r²SCAN+rVV10 gives Sc- and Ta-codoped o-Hf0.5Zr0.5O2 (Pca2₁), Sc at 6.25% and Ta at 6.25% of the cation sublattice (σ = 0, Hf14Zr14Sc2Ta2O64 SQS (one configuration), homogeneous P reversal through Pbcm, O anions traversing the metal planes) a volume per cation at the transition state of 32.48 Å^3 and a theoretical E_gap (at the transition state) of 4.22 eV. r²SCAN+rVV10 predicts that HfO2, tetragonal, S.G. P42/nmc, 18.8% of cation sites occupied by Ge (stress-free, Hf26Ge6O64 SQS supercell, one configuration) (remark: the tetragonal cell is distorted, and is tetragonal only on average) has an average volume per cation of 32.75 Å^3. r²SCAN+rVV10 gives antipolar orthorhombic (Pbca) ZrO2 with Al on 6.25% of the cation sites and compensating vacancies on 1.56% of the O sites (clamped to the polar phase's (001) plane at +2% biaxial strain, in its own lowest orientation, one quasi-random Zr30Al2O63 cell) an average volume per cation of 34.04 Å^3 and a mean of the two in-plane normal stresses (positive in tension) of 7.3 GPa. r²SCAN+rVV10 predicts that zincblende AlN with 25% Nd cation substitution (stress-free, Al36Nd12N48 SQS supercell, one configuration) has an average volume per cation of 24.76 Å^3.